DFT results

tetragonal ordered K0.5Li0.5Br (#123)
functional: PBE+D3
remark: doubtful: the cell and its end members may not have kept one structure
E_mix (ref. LiBr and KBr, both Fm-3m): 153.3 meV per atom